DFT results

## WTa2SiC4 in P3m1
HSEsol results
mean density of states in a window of roughly ±0.2 eV centred on EF: 0.346 states/eV per atom

## SnHfS4 in P-3m1, under biaxial strain of +1% in the (0001) plane
r2SCAN+D3(BJ) results
cell volume per atom: 22.9 Å³/atom

## L12 Ni3Ti in Pm-3m
GAM results
remark: without LO-TO splitting
highest optical phonon frequency at Γ: 288 cm^-1

## Sr2LiNa3O4 in Cm, under biaxial strain of +2% in the (100) plane
r2SCAN+D3(BJ)-ATM results
⟨ε∞⟩: 3.116
n_avg (long-wavelength limit, mean over directions): 1.765

## YKSSe in R3m
HISS results
Debye temperature from elastic constants: 306.2 K

## Ti4Si3GeSe4 in I-42m
DFT-LDA results
enthalpy of formation: -0.96 eV atom⁻¹

## TlIn3H4Se4 in P1
HSE06+D3(BJ) results
average electron effective mass: 0.26 m0

## GaKSe2 in I-42d
DFT (PBEsol) results
enthalpy of formation: -0.90 eV atom⁻¹

## AgPbCl3 in Pm
TASK results
theoretical direct gap Eg,dir: 4.199 eV

## Al5PAs3Sb in Imm2
LAK results
theoretical band gap: 1.70 eV

## SnIn6ZnN8 in P-42m
DFT (PBEsol) results
single-crystal elastic constant C44: 81.19 GPa
isotropic Poisson ratio (VRH): 0.325
polycrystalline P-wave velocity: 5.533 km s⁻¹
polycrystalline transverse sound velocity: 2.816 km s⁻¹
Debye temperature from elastic constants: 380.9 K

## Li2RbP in R-3m
DFT (PBEsol) results
average electron effective mass: 0.21 m0